Simulation summary

elemental silicon-I, vanadium at a substitutional site, q = -1, spin state 2S = 2
functional: r²SCAN
off-centre shift of vanadium relative to the lattice site: 0.00 Å